{"formula": "the gas-phase dissociation InCl2(NH2) → InCl2 + NH2", "xc": "CCSD(T)//ωB97X-D3(BJ)", "remark": "not checked against measurements", "BDE(0 K) [eV]": 2.98}
{"formula": "gas-phase dissociation Rh(acac)(chd) → Rh(acac) + chd", "case": "acac: acetylacetonato, chd: 1,3-cyclohexadiene", "xc": "PBE0-D3(BJ)//ωB97X-D3(BJ)", "remark": "not checked against measurements; a ground state's spin is unsure", "BDE(0 K) [eV]": 3.19}
{"formula": "gas-phase dissociation SnH3(SMe) → SnH2(SMe) + H", "xc": "r2SCAN-D4//ωB97X-D3(BJ)", "remark": "not checked against measurements", "BDE(0 K) [eV]": 2.93}
{"formula": "the gas-phase dissociation V(OiPr)3 → V(OiPr)2 + OiPr", "xc": "r2SCAN-D4//ωB97X-D3(BJ)", "remark": "not checked against measurements", "BDE(0 K) [eV]": 3.56}